| crystal | system | functional | electron affinity [eV] |
|---|---|---|---|
| InSbSeTe<sub>2</sub> | sheet | rSCAN | 4.99 |